Crystal; Symmetry; System; Method; Remark; Result
HfPdCu; P4/mmm; -; MACE-MPA-0 (machine-learned potential); -; lowest optical phonon at the zone centre (negative if imaginary) 71.31 cm⁻¹
Ti13Co2; P-1; neutral vacancy on the Ti sublattice (V_Ti) (site 2 of 7), calculated in a cell of 30 atoms; BEEF-vdW; -; density of states within about 0.4 eV of the Fermi level 1.420 states/eV per atom
Y6Ru5Ag; Immm; (001) surface, film thickness 21.5 Å; DFT (r2SCAN); -; work function 3.59 eV
Fe2Co4Ni3Pd; P1; -; DFT (r2SCAN); -; magnetic moment 1.53 μB/atom
Zr3CoBi; P21/m; (100) surface, film thickness 13.5 Å; HSEsol; -; theoretical band gap 0.00 eV
permingeatite (Cu3SbSe4); -; Sb-site Sc (Sc_Sb), 1 of 4 replaced; SevenNet-0 (machine-learned potential); -; substitution energy -2.75 eV
SrMg2Y; P4/mmm; -; optB88-vdW; doubtful: it includes the strain energy of another functional's geometry; formation energy -0.09 eV/atom
Sc3BiTe2; I4/mmm; (110) surface, film thickness 11.7 Å; r2SCAN-L; -; density of states within about 0.2 eV of the Fermi level 0.711 states/eV per atom